Computed values

PBE+D3(BJ) run on W2SSe3 (P2/m) finished: computed minimum direct band gap = 1.139 eV
GGA-PBE run on monoclinic SnWO₅ (tin tungsten oxide) (Pm), at 10 GPa (remark: doubtful) finished: computed minimum direct band gap = 1.099 eV
PET-MAD-S 1.6 (machine-learned potential) run on YInB2N4 (P2/m) finished: bulk elastic modulus = 124 GPa
GGA-PBEsol run on orthorhombic InGaAlN₃ (indium gallium aluminum nitride) (Imm2) finished: speed of sound (longitudinal, polycrystalline) = 7.081 km s⁻¹, speed of sound (shear waves, polycrystal) = 3.864 km s⁻¹, elastic-constant Debye temperature T_D = 555.9 K
GGA-PBEsol run on rhombohedral Mg₆ZnS₇ (magnesium zinc sulfide) (R-3m), -1% uniaxial strain along [0001] finished: mean transverse normal strain = 0.232 %
MACE-MPA-0 (machine-learned potential) run on tetragonal Ti₂HF (P-4m2) (remark: doubtful: it relaxed to a cell whose proportions differ from the given one's by over 8%) finished: lowest Γ-point phonon frequency excluding acoustic modes (imaginary reported as negative) = 179.0 1/cm
GGA-PBEsol run on antifluorite rubidium sulfide, -2% biaxial strain in the (001) plane finished: lowest Γ-point phonon frequency excluding acoustic modes (imaginary reported as negative) = 83.37 1/cm
HSE06@PBE run on rhombohedral Tl₃SbS₃ (R3m), +2.25% uniaxial strain along [11-20], other dimensions held finished: computed minimum direct band gap = 1.827 eV
LAK run on tetragonal NaEuTl₂ intermetallic (P4/mmm) finished: N(E_F) = 0.604 states/eV per atom, highest spin magnetic moment among all atomic sites = 6.540 Bohr magnetons
LAK run on trigonal HfTa₂C₂Si (P-3m1), at 5 GPa finished: D(E) averaged from about 0.2 eV below to about 0.2 eV above E_F = 0.529 states/eV per atom
r2SCAN meta-GGA run on tetragonal Ca₂NbSnO₆ (calcium niobium tin oxide) (I4/m), at 7.5 GPa finished: volume change = -4.445 %
GGA-PBE run on hexagonal Cs₅LiSe₃ (cesium lithium selenide) (P-62m), at 2 GPa finished: a-axis length = 9.146 Å, c-axis length = 4.907 Å, mass per unit volume = 4.244 g cm⁻³, ⟨d_NN⟩ = 3.051 Å, average distance from the Cs site to its first coordination shell = 3.541 Å